First-principles data

[rVV10] Mo2TiWTe8 [Pmm2]: enthalpy of formation = -0.19 eV/atom
[SevenNet-l3i5 (machine-learned potential)] Ti2NiCo3 [Amm2] (remark: doubtful: it relaxed to a cell whose proportions differ from the given one's by over 8%): enthalpy of formation = -0.37 eV/atom
[rev-vdW-DF2] MoW2NbS8 [Pmm2]: enthalpy of formation = -1.04 eV/atom
[DFT (PBE)] 8H-ZnS [P63mc]: enthalpy of formation = -0.80 eV/atom [observed: ZnS (zinc blende, F-43m): formation enthalpy -203 kJ/mol (298 K)]
[DFT (LDA)] titanium aluminium carbide 312 (Ti3AlC2) [P63/mmc] (remark: doubtful: it includes the strain energy of another functional's geometry): enthalpy of formation = -0.85 eV/atom
[DFT (PBE)] FeAu3 [C2/m]: enthalpy of formation = 0.12 eV/atom
[MACE-MPA-0 (machine-learned potential)] Pb2GeS3 [P3m1]: enthalpy of formation = -0.40 eV/atom
[DFT (PBEsol)] vacancy-ordered double perovskite Cs2PbCl6 [Fm-3m] (remark: doubtful: it includes the strain energy of another functional's geometry): enthalpy of formation = -1.43 eV/atom
[DFT (PBE)] HfRu2IrO8 [C2/m]: enthalpy of formation = -1.50 eV/atom
[PBE+U] V9Na2O19 [C2/m]: enthalpy of formation = -2.41 eV/atom
[PET-OMat-S (machine-learned potential)] WSnS2Se2 [P2/m] (remark: doubtful: it includes the strain energy of another functional's geometry): enthalpy of formation = -0.32 eV/atom
[PET-MAD-S 1.6 (machine-learned potential)] B1 indium(II) selenide: enthalpy of formation = -0.56 eV/atom [observed: InSe (rhombohedral, R3m): formation enthalpy -118 kJ/mol (298 K)]
[DFT (PBEsol)] SnGe3SSe3 [R3m] (remark: doubtful: it includes the strain energy of another functional's geometry): enthalpy of formation = -0.33 eV/atom
[DFT (PBE)] HfC [P63mc], started as P63mc (form 1): enthalpy of formation = -0.46 eV/atom [observed: HfC (Fm-3m): formation enthalpy -230.1 kJ/mol (298 K)]
[SevenNet-l3i5 (machine-learned potential)] Ti2PbBaO6 [Pmm2] (remark: doubtful: it relaxed to a cell whose proportions differ from the given one's by over 8%): enthalpy of formation = -2.70 eV/atom
[DFT (PBE)] Mg2SSe [Cm] (remark: doubtful: it includes the strain energy of another functional's geometry): enthalpy of formation = -1.34 eV/atom
[PET-OMAD-S (machine-learned potential)] InS [P-6m2] (remark: doubtful: it includes the strain energy of another functional's geometry): enthalpy of formation = -0.53 eV/atom [observed: InS (Pnnm): formation enthalpy -33.6 kcal/mol, or -0.729 eV/atom (298 K, combustion calorimetry)]
[r2SCAN+rVV10] V2Ta2GeSi7 [Imm2] (remark: doubtful: it includes the strain energy of another functional's geometry): enthalpy of formation = -0.32 eV/atom
[DFT (PBEsol)] SnHfO4 [P-4m2]: enthalpy of formation = -2.64 eV/atom
[PET-MAD-S 1.6 (machine-learned potential)] NbSbCl [R3m] (remark: doubtful: it includes the strain energy of another functional's geometry): enthalpy of formation = -0.66 eV/atom
[DFT (PBE)] vanadium(IV) oxide (VO2) [P21/c]: enthalpy of formation = -2.27 eV/atom [observed: formation enthalpy -717.6 kJ/mol (alpha, monoclinic, 298 K)]
[DFT (r2SCAN)] cubic PbZrO3 [Pm-3m] (remark: doubtful: it includes the strain energy of another functional's geometry): enthalpy of formation = -2.71 eV/atom
[rSCAN] Hf5CN4 [R-3m] (remark: doubtful: it includes the strain energy of another functional's geometry): enthalpy of formation = -1.87 eV/atom
[rev-vdW-DF2] Ti4S7Se [P3m1]: enthalpy of formation = -1.43 eV/atom
[PET-OMAD-S (machine-learned potential)] V6SiAs [Pm-3]: enthalpy of formation = -0.51 eV/atom
[DFT (PBE)] W3ZrC2 [P63/mmc] (remark: doubtful: it includes the strain energy of another functional's geometry): enthalpy of formation = 0.12 eV/atom
[SevenNet-0+D3(BJ) (machine-learned potential)] InB6N7 [Fmm2]: enthalpy of formation = -0.93 eV/atom
[PET-OMat-S (machine-learned potential)] ScCd2 [I41/amd]: enthalpy of formation = -0.19 eV/atom
[RPBE] Co6GeSi [P4/mmm] (remark: doubtful: it includes the strain energy of another functional's geometry): enthalpy of formation = -0.11 eV/atom
[DFT (r2SCAN)] Mo3CB2 [Amm2]: enthalpy of formation = -0.07 eV/atom
[SCAN] zirconium(IV) silicate (ZrSiO4) [F-43m] (remark: doubtful: it includes the strain energy of another functional's geometry): enthalpy of formation = -3.27 eV/atom [observed: ZrSiO4 (zircon, I41/amd): formation enthalpy -2033.4 kJ/mol (298 K)]
[DFT (LDA)] GaScCu2O4 [P-3m1]: enthalpy of formation = -2.09 eV/atom